First-principles data

Task: estimate the r2SCAN result for Ni substituting for Hf in cotunnite HfO2 [Pnma] (1 in 8).
Answer: calculated largest energy gap near the Fermi level 2.790 eV and calculated E_gap (HOMO-LUMO) 1.264 eV
Experimentally, undoped HfO2 (amorphous) has a band gap of 5.7 eV (electron energy loss spectroscopy).

Task: estimate the r2SCAN result for a neutral antimony vacancy defect (site 4 of 8) in gallium aluminum antimonide GaAl7Sb8 [Cm] (32-atom simulation cell).
Answer: calculated largest energy gap near the Fermi level 0.237 eV and calculated E_gap (HOMO-LUMO) 0.000 eV

Q: What does HSE06 give for iodine substituting for tellurium (site 1 of 3) in Zn7S4Te3 [R3m] (1 in every 9 substituted) (remark: doubtful)?
A: The calculated largest energy gap near the Fermi level is 1.098 eV.

Q: What does HSE06 give for a neutral sulfur-on-tin antisite in a sheet of zirconium tin sulfide ZrSnS4 (36-atom simulation cell)?
A: The calculated largest energy gap near the Fermi level is 2.046 eV and the calculated E_gap (HOMO-LUMO) is 2.046 eV.

Q: What does RS-DDH give for a neutral oxygen vacancy defect in Pb3TeO4I2 [C2] (30-atom simulation cell)?
A: The calculated largest energy gap near the Fermi level is 2.258 eV and the calculated E_gap (HOMO-LUMO) is 2.258 eV.

Task: estimate the HISS result for lanthanum substituting for actinium in AcHO2 [P21] (1 in every 8 substituted) (remark: doubtful: the cell isn't fully relaxed).
Answer: calculated largest energy gap near the Fermi level 5.844 eV and calculated E_gap (HOMO-LUMO) 5.844 eV

Task: estimate the M06-SX result for In7PAs4Sb2 [P1].
Answer: calculated largest energy gap near the Fermi level 0.235 eV and calculated E_gap (HOMO-LUMO) 0.235 eV

Q: What does HSE06 give for cadmium substituting for gallium in a sheet of BiSb2GaSe6 (1 in every 4 substituted)?
A: The calculated largest energy gap near the Fermi level is 0.981 eV and the calculated E_gap (HOMO-LUMO) is 0.000 eV.

Task: estimate the HSEsol result for carbon substituting for silicon (site 2 of 3) in TiSi3O8 [P3] (1 in every 9 substituted).
Answer: calculated largest energy gap near the Fermi level 6.002 eV and calculated E_gap (HOMO-LUMO) 6.002 eV

Q: What does PBEsol give for Mn substituting for Zn (site 4 of 5) in CdZn5O6 [Pm] (1 in 10) (remark: doubtful: the moment doesn't fit the electron count, so bands are partly filled on this k-mesh)?
A: The calculated largest energy gap near the Fermi level is 0.223 eV and the calculated E_gap (HOMO-LUMO) is 0.000 eV.

Task: estimate the r2SCAN result for silver substituting for antimony (site 2 of 2) in GST124 (GeSb2Te4) [R3m] (1 in every 8 substituted).
Answer: calculated largest energy gap near the Fermi level 0.420 eV and calculated E_gap (HOMO-LUMO) 0.000 eV

Q: What does HSEsol give for H4MnO2Cl2 [C2/m] (remark: not the ground state)?
A: The calculated largest energy gap near the Fermi level is 4.910 eV, the calculated E_gap (HOMO-LUMO) is 4.910 eV and the largest single-site spin moment (m_max) is 4.587 μB.

Task: estimate the DD-RSH-CAM result for zinc sulphide (ZnS) [Cm].
Answer: calculated largest energy gap near the Fermi level 4.123 eV and calculated E_gap (HOMO-LUMO) 4.123 eV
In the lab, ZnS (zincblende, F-43m) shows a band gap of 3.8 eV (direct).

Task: estimate the HSE06 result for tin substituting for indium (site 1 of 2) in In3Ga2P2Sb3 [C2] (1 in every 9 substituted).
Answer: calculated largest energy gap near the Fermi level 0.552 eV and calculated E_gap (HOMO-LUMO) 0.000 eV

Q: What does HSE06 give for germanium substituting for aluminum (site 2 of 3) in indium aluminum arsenide In5Al3As8 [Cm] (1 in every 6 substituted)?
A: The calculated largest energy gap near the Fermi level is 0.271 eV and the calculated E_gap (HOMO-LUMO) is 0.000 eV.

Q: What does HSE06 give for gallium substituting for magnesium in magnesium titanium oxide Mg6TiO8 [Fm-3m] (1 in every 24 substituted)?
A: The calculated largest energy gap near the Fermi level is 4.367 eV, the calculated E_gap (HOMO-LUMO) is 0.133 eV, the total spin magnetic moment of the cell is 1 μB and the largest single-site spin moment (m_max) is 0.363 μB.